Within HSE06-D3//r2SCAN+rVV10, AlEt3 adsorbed on β-Si3N4(0001) with 6.0 F and 6.0 NH per nm² (coverage 0.67 per nm², reacted: split into AlC4H10F (with F from the surface, on F) and C2H5 (on Si), 1 Al-C bond opened) (remark: not checked against measurements; counts from the monomer, though the vapour can be largely dimers; other products may be lower) is found to have an adsorption energy with surface reaction, referenced to the gas-phase molecule (exothermic negative) of -1.37 eV.
An N atom (bonded to N, and to Ir of the surface) of intact adsorbed N2O on Ir(111) (clean surface) (surface coverage 0.98 nm⁻²) was studied in RPBE ΔSCF on r2SCAN+rVV10 geometries (remark: not checked against measurements; at best metastable, as a reacted form is lower), where its N 1s binding energy shift relative to N bonded to N in gas-phase N2O, after adding the work function of the adsorbate-free surface equals -5.51 eV.
Within r2SCAN, an In atom (bonded to 6 O at 2.11 to 2.59 Å) in amorphous In-Zn oxide (In:Zn = 5:1) (defect-free, quenched sample 1) (remark: such values missed their lab check, which had only other elements; a learned potential made the glass) is found to have a quadrupole coupling constant C_Q of ¹¹⁵In of -204 MHz and a quadrupole asymmetry parameter η of 0.49.
Random substitution of silicon by titanium in pentatitanium trisilicide [P63/mcm] (defect-to-lattice-site ratio 6.2:100, corresponding to 17% of the silicon positions) was studied in PBEsol, where its typical spacing from one silicon atom to the closest other silicon atom equals 3.00 Å, its typical shortest Si–Ti distance for each Si atom equals 2.55 Å and its typical spacing from one titanium atom to the closest other titanium atom equals 2.64 Å.